First-principles data

1. Ti6VFe2Pt3N3 in C2/m: DFT-r2SCAN formation energy -1.10 eV/atom
2. KSnH (010) in P2_1/m, 9.2 Å film: HLE16 electron affinity 3.00 eV